RPBE-D3//r2SCAN+rVV10 run on AuMe3(PMe3) adsorbed on α-cristobalite SiO2(101) with 4.9 single silanols per nm², coverage 0.61 × 10¹⁴ cm⁻², molecular state (remark: the same calculation in r2SCAN+rVV10 missed its lab check) finished: adsorption energy, defined as E(adsorbate/surface) − E(surface) − E(free adsorbate) = -0.91 eV
B2GP-PLYP-D3(BJ)//ωB97X-D3(BJ) run on gas-phase DEA channel CH₃CF₃ + e⁻ → CF₃ + CH₃⁻, parent molecule: 1,1,1-trifluoroethane (remark: not checked against measurements) finished: 0 K thermochemical limit for the reaction = 4.31 eV
PBEsol ΔSCF on r2SCAN+rVV10 geometries run on bare amorphous InGaZnO4, N atom (bonded to 3 C and In) of intact adsorbed (3-dimethylaminopropyl)dimethylindium, coverage 0.86 per nm² (remark: its lab check passed, but had no case like this; one small patch, and a learned potential made the glass; partly dissociated, with a bond stretched by over 18%; at best metastable, as a reacted form is lower) finished: N 1s binding energy (referenced to the vacuum level of the adsorbate-free surface, calibrated to one measured line) = 406.71 eV
r2SCAN-D4//ωB97X-D3(BJ) run on the gas-phase dissociative electron attachment e⁻ + HNMe2 → NMe2⁻ + H, parent molecule: dimethylamine (remark: not checked against measurements) finished: 0 K thermochemical limit for the reaction = 3.29 eV
r²SCAN run on Nb₂CAs MAX phase [P6₃/mmc, hexagonal], at the r2SCAN equilibrium geometry finished: ρ₀λ product along a (constant mean free path approximation) = 13.8 ×10⁻¹⁶ Ω m², ρ₀λ product along c (constant mean free path approximation) = 10.8 ×10⁻¹⁶ Ω m², ρλ (constant λ, from direction-averaged σ) = 12.7 ×10⁻¹⁶ Ω m²
scalar-relativistic r2SCAN run on an isolated pair of neutral Ne and Ca atoms, lowest electronic state found, the interaction energy over the bare nuclei's repulsion (remark: not checked against measurements) finished: screening function φ(0.125 Å) = 0.438, screening function φ(0.15 Å) = 0.385, screening function φ(0.2 Å) = 0.298, screening function φ(0.25 Å) = 0.233, screening function φ(0.3 Å) = 0.187, screening function φ(0.35 Å) = 0.155
transition-state theory on rev-vdW-DF2//r2SCAN+rVV10 run on otherwise H-saturated Si(001)(2×1) containing rebonded SB steps, reaction CH3* + H* → CH4(g) (recombinative desorption) at the two atoms of the upper terrace's last dimer (Si-CH3 and Ge-H), 4.73 nm² surface cell (remark: r2SCAN+rVV10 missed its lab check on barriers) finished: log10 of the rate constant in s⁻¹ at 400 °C = -3.3, log10 of the rate constant in s⁻¹ at 600 °C = 0.5, log10 of the rate constant in s⁻¹ at 800 °C = 3.0, log10 of the rate constant in s⁻¹ at 1000 °C = 4.7
ωB97X-D3(BJ) run on gaseous SeF⁻, singlet, anion of: selenium monofluoride finished: vibrational zero-point energy = 0.035 eV, vibrational constant ωe = 559 cm⁻¹
r2SCAN+rVV10 run on Li_ad on free-standing ML 2H-MoSe₂ finished: favoured charge state q for EF in the middle of the gap = 1 e
PBEsol on HSE06 geometries run on wurtzite AlN [P63mc], vacancy of Al, charge -2, spin 1/2, about Cs symmetry, nucleus: Al with 4 N at 1.88 to 1.90 Å, 4.62 Å from the atom with the most spin, mean of 2 alike (remark: the isotropic part lacks core polarization) finished: ²⁷Al Fermi contact coupling A_iso = -0.38 MHz, ²⁷Al dipolar hyperfine coupling b (A∥ = a_iso + 2b) = 1.20 MHz
r2SCAN+rVV10 on rescaled r2SCAN geometries run on hexagonal titanium [P6₃/mmc, hexagonal], migration of the B interstitial (remark: the same calculation in r2SCAN missed its lab check on diffusivities) finished: Em in the (001) plane (w/o ZPE) = 1.27 eV, energy barrier to diffusion parallel to the (001) plane with zero-point vibrational energy from r2SCAN = 1.24 eV
rev-vdW-DF2 with spin-orbit coupling run on a 3-layer stack of MoSi2N4 in AbBcBbA BcCaCcB CbBaBbC stacking, sites lettered from the bottom, anions in capitals (remark: not checked against measurements) finished: layer 2 character of the conduction-band minimum (bottom layer = 1) = 50 %, layer 3 character of the conduction-band minimum (bottom layer = 1) = 50 %
ωB97M-V/SMD//B3LYP-D4 run on HF-mediated hydrolytic cleavage of the Si–Cl bond of Si(OH)₃-Cl in water, 1 M etchant, +3 explicit H2O, direct reaction, no adduct formed (remark: this method missed its lab check) finished: relative electronic energy of the pre-reactive complex (separated reactants set to zero) = -42.9 kJ/mol, electronic energy of the transition state relative to the separated reactants (Si-O forms, Si-Cl breaks and 2 H transfers) = -12.7 kJ/mol, electronic energy of the product complex relative to the isolated reactants = -74.2 kJ/mol
optB88-vdW//r2SCAN+rVV10 run on bare Ru(0001), reaction Ru(dmpd)2 → C14H21Ru* + H* (by C-H scission; Ru(dmpd)2 = bis(2,4-dimethylpentadienyl)ruthenium) at a full inhibitor layer of butanethiol (bound by BuSH → C4H9S* + ½ H2; 5.7 per nm²), less one molecule per cell,, 1.57 nm² cell (remark: not checked against measurements; a product has no bond to the surface, and might desorb) finished: final-state energy with products adsorbed, relative to reactants at infinite separation = 0.40 eV
ωB97M-V//ωB97X-D3(BJ) run on gaseous ClCO, name: chloroformyl radical (remark: not checked against measurements) finished: first vertical ionization energy = 10.05 eV, vertical EA = 1.46 eV, adiabatic electron affinity (anion is a weakly bound complex of fragments) = 3.44 eV, vertical detachment energy (VDE) of the anion as a loosely bound fragment complex = 3.73 eV
PBEsol run on B2 PdCu [Pm-3m] (remark: not checked against measurements) finished: Sharvin conductance per unit area through the (001) plane = 0.929 ×10¹⁵ S/m², Sharvin conductance per unit area through the (110) plane = 0.823 ×10¹⁵ S/m², Sharvin conductance per unit area through the (111) plane = 0.864 ×10¹⁵ S/m², direction-averaged specific Sharvin conductance = 0.868 ×10¹⁵ S/m²
RPBE run on Ni diffusion along the Σ7 (321)[-111] symmetric tilt grain boundary in bcc W (remark: the same calculation in r2SCAN missed its lab check) finished: [1̄11] diffusion activation energy, migration plus any defect formation = 0.77 eV, [14̄5] diffusion activation energy, migration plus any defect formation = 4.04 eV, activation energy in the easiest direction minus the bulk value = -3.76 eV, effective boundary activation energy with segregation, Qgb + E_seg, minus the bulk activation energy (lowest-Q direction) = -4.99 eV
LAK on r2SCAN geometries run on amorphous 5:1:3 indium-gallium-zinc oxide, In atom (bonded to 5 O; to 6 O without the defect; 2.15 Å from the defect) at an O vacancy (charge 0; the missing O was bonded to 2 In, 1 Ga and 1 Zn; nearest metals Ga at 1.8 Å, In at 2.1 Å, In at 2.1 Å, Zn at 2.5 Å and Ga at 3.5 Å) (remark: such values missed their lab check, which had only other elements; a learned potential made the glass) finished: quadrupole coupling constant C_Q of ¹¹⁵In = -136 MHz
r2SCAN+rVV10 run on bare (001) surface of C54-TiSi₂, C atom (in C4H10Ga; bonded to 2 H, C and Ga) of reacted GaEt3 (split into C4H10Ga (on Si and Ti) and C2H5 (on Si and Ti)), 0.64 nm⁻² coverage (remark: the thin slab distorts; the surface is metastable, as it has a lower form; other products may be lower) finished: smallest bonded C–H distance = 1.09 angstrom, maximum C–H bond length = 1.11 angstrom, C–C bond length = 1.53 angstrom, d_C-Ga = 2.02 angstrom, height z (z = 0 at the top heavy atom of the adsorbate-free surface) = 2.8 angstrom
r²SCAN run on beta-gallium sesquioxide, Ga monovacancy (V(Ga)), on Ga bonded to 4 O at 1.84 Å on average, magnetization 1 μB per cell at charge -2 and 0 μB per cell at charge -3, not the lowest-energy form at charge -3 (remark: one charge is never the lowest (negative U); the host also self-traps holes; such values missed their lab check) finished: PL band width W(0 K) for hole capture by the -3 state = 0.41 eV
PBEsol run on extra Si atom adsorbed on the terminating Si layer of FeB-type HfSi(110), surface atoms repositioned to the most stable arrangement identified in the cell of the ideal termination (remark: not checked against measurements) finished: E_f^eff at 300 °C (relative to stoichiometric bulk) = 0.23 eV
HSE06 run on gallium monophosphide, gallium–phosphorus divacancy (V(Ga)–V(P)), charge -1, spin 1/2, about Cs symmetry, nucleus: Ga with 3 P at 2.31 to 2.32 Å, 4.21 Å from the atom with the most spin (remark: this charge is never the stable one; the isotropic part lacks core polarization) finished: smallest-magnitude principal value of the ⁶⁹Ga hyperfine tensor = 31.9 MHz, gallium-69 hyperfine parameter along the principal axis of second-strongest coupling = 32.6 MHz, principal value of A(⁶⁹Ga) with the greatest magnitude = 109 MHz
r²SCAN run on Σ31 (651)[-111] symmetric tilt grain boundary in CsCl-type RuAl finished: r_void,max (void center to nearest nucleus) = 2.10 angstrom
rev-vdW-DF2//r2SCAN+rVV10 run on amorphous Si₃N₄ with 4.3×10¹⁴ cm⁻² NH₂ and 4.3×10¹⁴ cm⁻² NH, reaction NH2* + Si(OH)(OtBu)3 → C12H27O4Si* + NH3 (Si(OH)(OtBu)3 = tris(tert-butoxy)(hydroxy)silane), 1.16 nm² supercell (remark: r2SCAN+rVV10 missed its lab check on barriers; a lower path may exist; crowded by its periodic images; its edge-sharing tetrahedra may be unusually reactive; one patch of a glass that a learned potential made; the slab has a lower form) finished: activation energy from the adsorbed state = 1.12 eV, energy of the transition state with respect to the separated reactants = -0.19 eV
scalar-relativistic MP2 run on an isolated pair of neutral Y and Zr atoms, lowest electronic state found, relative to the separate atoms (remark: not checked against measurements; far from CCSD(T), as second order isn't enough) finished: interaction energy at a separation of 1.6 Å = 13.07 eV
r²SCAN run on 4H-carborundum, S-O pair (S(C)–Oᵢ), 4H polytype, charge 0, Cs symmetry, local vibrational mode: the highest of 2 (remark: the structure may be metastable in r2SCAN; may lie within the host's longitudinal optical band) finished: isotopic shift in harmonic frequency when the defect's ¹⁶O is replaced by ¹⁸O = -14.2 cm⁻¹
HSE06 on r2SCAN geometries run on amorphous In-Ga-Zn oxide (In:Ga:Zn = 2:1:1), O atom (bonded to 2 In, 1 Ga and 1 Zn at 1.94 to 2.23 Å), defect-free, quenched sample 4 (remark: such values missed their lab check; a learned potential made the glass) finished: ¹⁷O QCC (C_Q) = 2.00 MHz
rev-vdW-DF2 run on reaction Ti(N(CH3)2)Cp(NH)* → Ti(HN(CH3)2)CpN* on N/Ti-terminated TiN(100) (remark: this method puts whole depositions too far uphill) finished: energy change of the surface reaction, each species adsorbed on its own = 1.60 eV
r2SCAN+rVV10 run on bare (010) surface of NiSi (space group Pnma, b < a and b < c), O atom (in C2F3O; bonded to C, and to Si of the surface) of reacted CF3COOH (split into OH (on Si) and C2F3O (on Ni and Si)), 0.89 nm⁻² coverage (remark: the thin slab distorts; the surface is metastable, as it has a lower form; other products may be lower) finished: d_O-C = 1.39 angstrom, adsorbate–substrate bond distance d(O–Si) = 1.67 angstrom, height z (z = 0 at the top heavy atom of the adsorbate-free surface) = 1.4 angstrom
transition-state theory on r2SCAN+rVV10 run on HfSiO₄ in the amorphous state, one Ar atom, single-cell bottleneck in a ring containing 4 hafnium, 2 silicon and 6 oxygen atoms, center-to-nearest-atom distance 2.01 Å in the pristine glass, closest approach 2.61 Å between Ar and O (remark: not checked against measurements; a learned potential made the glass; the top is approximate, as no saddle converged; uncertain by an order of magnitude or more; a real film may be far more permeable) finished: log10 of that cell's dilute-gas permeability in mol/(m s Pa) at 25 °C = -38.5, log10 of that cell's dilute-gas permeability in mol/(m s Pa) at 200 °C = -29.5, log10 of that cell's dilute-gas permeability in mol/(m s Pa) at 400 °C = -25.0, log10 of that cell's dilute-gas permeability in mol/(m s Pa) at 900 °C = -20.3
DD-RSH-CAM run on C-type dysprosium sesquioxide, Cl atom occupying an O lattice site (Cl(O)) finished: nearest-neighbor Cl-Dy distance (charge state +1) = 2.53 angstrom, Δr(Cl) from the lattice site, q = +1 = 0.36 angstrom, nearest-neighbor Cl-Dy distance (charge state 0) = 2.53 angstrom, Δr(Cl) from the lattice site, q = 0 = 0.38 angstrom, nearest-neighbor Cl-Dy distance (charge state -1) = 2.53 angstrom, Δr(Cl) from the lattice site, q = -1 = 0.37 angstrom
r2SCAN + harmonic transition-state theory run on a Si dangling bond (backed by two Si and one O) near the interface of Al2O3 on Si(001), 0.6 Å into the Si from interface 2, the lower (001) face of Si against Al2O3, total charge 0, reaction: Si-H → bare Si + H in a nearby bond (remark: one path at one site in one model; only H's modes are counted; no tunnelling; the same calculation in HSE06 missed its lab check) finished: KIE (kH/kD) of the forward reaction at 125 °C = 1.9, KIE (kH/kD) of the forward reaction at 400 °C = 1.6, kH/kD for the reverse reaction at 125 °C = 1.7, kH/kD for the reverse reaction at 400 °C = 1.5